First-principles data

According to r²SCAN, PdCo$_2$Y$_3$ in No. 123 has an average interband ε₂ between 800 and 2500 nm of 14.